Simulation summary

r2SCAN+rVV10 predicts that a surface Al atom (bonded to 4 O, and to C of the adsorbate; 0.9 Å below the adsorbate-free surface's top heavy atom) beside reacted AlMe3 (split into C2H6Al (on Al and O) and CH3 (on Al)) on Al2O3 (amorphous, bare surface) (coverage 0.90 per nm²) (remark: one small patch, and a learned potential made the glass; other products may be lower) has a shortest bond length Al-O of 1.84 Å, a longest bond length Al-O of 1.95 Å and a bond length Al-C (to the adsorbate) of 1.99 Å.